First-principles data

| crystal | space group | functional | heat of formation [eV per atom] |
|---|---|---|---|
| thallium hexafluorogermanate (Tl2GeF6) | Fm-3m | r²SCAN | -2.46 |
| Cs10Cu2Te2Se5 | Cm | GGA-PBE | -0.92 |
| CsFeGeO4 | P63 | r2SCAN+U+rVV10 | -1.89 |
| RbPaSe3 | Pm-3m | r2SCAN+rVV10 | -1.59 |